At the GGA-PBEsol level, the band of the O-H stretch of hydrogen-bonded OH bonded to Hf and Si (one mode per cell) at the reacting site before the step O-HfBr3* + H2O → O-HfBr2(OH)* + HBr (earlier: HfBr4 binds at O-H and loses Br as HBr) on α-cristobalite SiO2(101) with 4.9 single silanols per nm² (1.6 nm² cell) (remark: such values missed their lab check in r2SCAN+rVV10) shows an ω_harm of 3237 cm^-1.